Calculated properties

At the transition-state theory on HSE06-D3(BJ)//r2SCAN+rVV10 level, the reaction C5HF6O2* + H2 → Hhfac + H* at a full inhibitor layer of hexafluoroacetylacetone (enol) (bound by Hhfac + OH* → C5HO2F6* + H2O; 2.7 per nm²) on amorphous Al₂O₃ with 7.2 OH per 100 Å² of surface (A = 1.11 nm², P = 10 Pa) (remark: r2SCAN+rVV10 missed its lab check on layers' densities and losses; one patch of a glass that a learned potential made; the slab has a lower form) shows a base-10 logarithm of the reverse rate coefficient in s⁻¹ at 250 °C of 11.9 and a log10 of the probability of reaction per gas-surface collision at 250 °C of -18.8.
According to r2SCAN-D4//ωB97X-D3(BJ), the SeF⁻ + F dissociation channel of electron attachment to an isolated SeF₂ molecule (remark: not checked against measurements) has a thermochemical threshold at 0 K of 1.40 eV.
According to ωB97M-V//ωB97X-D3(BJ), the gas-phase dissociation IrCl2Br2⁻ → IrCl2Br + Br⁻ (remark: not checked against measurements) has a fragmentation energy at 0 K of 3.03 eV.
According to optB88-vdW//rev-vdW-DF2, the (110) WSi₂ surface (space group I4/mmm, No. 139) (axes: 3.2 × 3.2 × 7.9 Å) (remark: not checked against measurements) has a γ_surf of 2.35 J m⁻².
According to transition-state theory on r2SCAN+rVV10, the reaction Hf(NMe2)4 → Hf(NMe2)3* + NMe2* (Hf(NMe2)4 = tetrakis(dimethylamido)hafnium) at a full inhibitor layer of (dimethylamino)trimethylsilane (bound by SiMe3(NMe2) → SiC5H14N* + ½ H2; 2.0 per nm²), less one molecule per cell, on bare Co(0001) (1.47 nm² cell, gas at 10 Pa) (remark: not checked against measurements; an unconfirmed saddle; the inhibitors move aside, over an unknown barrier; with estimated vibrations) has a log10 of the pre-exponential factor for the reaction from the adsorbed state in s⁻¹ at 250 °C of 9.9, a decadic logarithm of the rate coefficient in s⁻¹ for reaction out of the adsorbed state at 250 °C of 12.8, a base-10 logarithm of the reverse rate coefficient in s⁻¹ at 250 °C of 8.8 and a log10 of the one-way (forward) rate per site in s⁻¹ at 250 °C, with no reverse reaction of 4.1.
At the rev-vdW-DF2 with HSE06 band edges level, a substitutional gallium impurity at the zirconium site in tetragonal ZrO₂ (Δμi = 0 for all elements, relative to the elemental phases) (remark: not checked against measurements) shows a formation energy with the Fermi level at midgap of 5.46 eV and an equilibrium charge state for a mid-gap Fermi level of -1 e.
According to HSE06 on r2SCAN geometries, SnO2 (P42/mnm) with Bi on 6.25% of the Sn sites (1.7×10²¹ cm⁻³) (periodic array of neutral dopants, at the undoped r2SCAN lattice, no spin-orbit coupling) (remark: not checked against measurements; one dopant per cell can't show mixed charge states) has a number of itinerant carriers in the host bands per dopant of 0.00.
At the harmonic transition-state theory on RPBE//rev-vdW-DF2 level, the reaction CH2N* → HCN* + H* on Si-terminated NbSi2(10-12) shows a log10 of the reverse rate constant in s⁻¹ at 300 °C, per site at unit coverages of 4.0.
At the transition-state theory on optB88-vdW//r2SCAN+rVV10 level, H2 adsorbed on a full inhibitor layer of butanethiol (bound by BuSH → C4H9* + S* + ½ H2; 2.7 per nm²) on clean W(110) (supercell area of 1.48 nm²) (remark: r2SCAN+rVV10 missed its lab check on layers' densities and losses) shows an Arrhenius desorption activation energy of the intact molecule at 250 °C of 0.02 eV, a log10 of the first-order rate constant for molecular desorption in s⁻¹ at 150 °C of 11.9, a log10 of the first-order rate constant for molecular desorption in s⁻¹ at 250 °C of 11.9, a log10 of the first-order rate constant for molecular desorption in s⁻¹ at 350 °C of 12.0 and a log10 of the first-order rate constant for molecular desorption in s⁻¹ at 450 °C of 12.0.
At the optB88-vdW//r2SCAN+rVV10 level, the reaction Ru(C6H6)(chd) → Ru(chd)* + C6H6* (and then C6H6 leaves to the gas; Ru(C6H6)(chd) = (benzene)(1,3-cyclohexadiene)ruthenium) on clean TiN(100) (supercell area of 1.16 nm²) (remark: r2SCAN+rVV10 missed its lab check on barriers; a higher saddle may lie on the way) shows a transition-state energy referenced to the reactants at infinite separation of -0.98 eV.
At the scalar-relativistic r2SCAN level, the He + Ar system (two neutral atoms in free space) (different orbitals for different spins, lowest state found) shows a ⟨S^2⟩ at 0.05 Å separation of 0.00, a ⟨S^2⟩ at 0.07 Å separation of 0.35, a ⟨S^2⟩ at 0.1 Å separation of 0.61, a ⟨S^2⟩ at 0.125 Å separation of 0.78, a ⟨S^2⟩ at 0.15 Å separation of 2.00 and a ⟨S^2⟩ at 0.2 Å separation of 2.00.
According to ωB97M-V//ωB97X-D3(BJ), the gas-phase dissociative electron attachment e⁻ + GaMeCl → GaCl⁻ + CH3 (remark: not checked against measurements) has a thermochemical threshold at 0 K of 0.65 eV.